Calculated properties

[HSE06] InGaZnO₄ (No. 10), Rh incorporated on the Ga sublattice (Rh_{Ga}), cation-ordered structure, total magnetic moment 2 μB for q = 0 and 1 μB for q = -1 (remark: such values missed their lab check): energy released on relaxing charge state 0 from the equilibrium geometry of charge state -1 to its own = 1.02 eV, mean number of phonons emitted (Huang–Rhys factor) on relaxing in charge state 0 from the charge -1 geometry = 38, energy of the effective phonon mode at charge 0, 1D configuration coordinate for the 0/-1 transition = 22 meV, energy released on relaxing charge state -1 from the equilibrium geometry of charge state 0 to its own = 0.98 eV, mean number of phonons emitted (Huang–Rhys factor) on relaxing in charge state -1 from the charge 0 geometry = 36, energy of the effective phonon mode at charge -1, 1D configuration coordinate for the 0/-1 transition = 22 meV
[transition-state theory on optB88-vdW//r2SCAN+rVV10] bare W(110), reaction [C2H5S]* + MoCl5 → Cl* + [C2H5S]MoCl4 at a full inhibitor layer of ethanethiol (bound by EtSH → C2H5S* + ½ H2; 6.1 per nm²), 1.48 nm² cell, gas at 10 Pa (remark: not checked against measurements; each molecule is taken to wait as the bound ion; with estimated vibrations): log k_b (base 10, backward reaction, s⁻¹) at 400 °C = 11.8, log10 of the reactive sticking coefficient at 400 °C = -12.1